crystal  system  theory  remark  O 1s binding energy shift without final-state effects, relative to the O average in the defect-free film [eV]  O 1s BE shift (initial state only, same atom, defective minus pristine) [eV]
low-density amorphous structure of InGaZnO4 at 5.53 grams per cubic centimetre  O atom (bonded to 1 In, 1 Ga and 1 Zn; 3.97 Å from the defect) at an O vacancy (charge 0; the missing O was bonded to 3 In and 1 Ga; nearest metals In at 2.2 Å, Ga at 2.2 Å, In at 2.4 Å, In at 2.8 Å and In at 3.0 Å)  r²SCAN  not checked against measurements; a learned potential made the glass; with the core hole its sign may differ  0.26  0.64